Task: estimate the DFT-PBEsol result for Fe₅CoPd₂Ni₂ [P4/mmm, no. 123] (-1% (001) biaxial strain).
Answer: strain component in the direction normal to (001) 1.417 %